crystal  symmetry  theory  result
Y3BiS6  R-3, #148  r²SCAN shifted to the HSE06 gap+SOC  refractive index at 589 nm (E ⊥ c) 2.91; nc(589 nm) 2.83
La3CuO2Se3  Pnma, #62  r²SCAN shifted to the HSE06 gap  refractive index na at 589 nm 3.09; refractive index for 589 nm light polarised parallel to the b-axis 3.37; nc(589 nm) 3.07
P2N7H12Br  P-1, #2  r²SCAN+rVV10 shifted to the HSE06 gap  refractive index at 589 nm in a direction 40° from the b axis 1.65; n at 589 nm along the indicatrix axis 22° from the crystallographic c axis 1.67; refractive index at 589 nm in a direction 57° from the b axis 1.72
HfV2O6  Cm, #8  r²SCAN+U shifted to the HSE06 gap  refractive index at 589 nm in a direction 15° from the b axis 2.25; n at 589 nm along the indicatrix axis 32° from the crystallographic c axis 2.26; refractive index na at 589 nm 2.43
BaAg2SnSe4  Ama2  r²SCAN+rVV10 shifted to the HSE06 gap  refractive index na at 589 nm 3.14; refractive index for 589 nm light polarised parallel to the b-axis 2.80; nc(589 nm) 3.31
KPdUSe3  Cmcm, #63  r²SCAN+rVV10 shifted to the HSE06 gap  refractive index na at 589 nm 2.35; refractive index for 589 nm light polarised parallel to the b-axis 2.71; nc(589 nm) 1.64
C6H6CdN8O4  C2/c, #15  r²SCAN+rVV10 shifted to the HSE06 gap  refractive index for 589 nm light polarised parallel to the b-axis 1.62; 589 nm index of refraction with vibration direction nearly normal to (001) 1.66; RI at 589 nm (vibration direction 4° from a) 1.78
FrK2TaPo4  I-42m, #121  r²SCAN+rVV10 shifted to the HSE06 gap  refractive index at 589 nm (E ⊥ c) 3.03; nc(589 nm) 2.96
K2AuOH  P21/m, #11  r²SCAN shifted to the HSE06 gap  RI at 589 nm (vibration direction 23° from a) 2.04; n at 589 nm along the indicatrix axis 42° from the crystallographic c axis 2.05; refractive index for 589 nm light polarised parallel to the b-axis 2.33
FeC4O4·2H2O  R-3  r²SCAN+U+rVV10 shifted to the HSE06 gap  refractive index at 589 nm (E ⊥ c) 1.82; nc(589 nm) 1.80
Zn2AlO2N  Cmc21, #36  r²SCAN shifted to the HSE06 gap  refractive index na at 589 nm 2.00; refractive index for 589 nm light polarised parallel to the b-axis 1.99; nc(589 nm) 2.01
AlTaW2O8  P2/c, #13  r²SCAN+U shifted to the HSE06 gap  refractive index for 589 nm light polarised parallel to the b-axis 2.54; RI at 589 nm (vibration direction 41° from a) 2.57; n at 589 nm along the indicatrix axis 11° from the crystallographic c axis 2.64
Hf3Ni4Sb2As2  I-42m, #121  r²SCAN shifted to the HSE06 gap  refractive index at 589 nm (E ⊥ c) 4.65; nc(589 nm) 4.55
RbSeH·H2O  Cmc21, #36  r²SCAN+rVV10 shifted to the HSE06 gap  refractive index na at 589 nm 1.77; refractive index for 589 nm light polarised parallel to the b-axis 1.74; nc(589 nm) 1.76
LiLaNpO5  C2/c  r²SCAN shifted to the HSE06 gap  RI at 589 nm (vibration direction 58° from a) 1.94; refractive index for 589 nm light polarised parallel to the b-axis 2.05; n at 589 nm along the indicatrix axis 31° from the crystallographic c axis 2.11
K2PbO3  P63/mcm, #193  r²SCAN shifted to the HSE06 gap  refractive index at 589 nm (E ⊥ c) 2.15; nc(589 nm) 2.08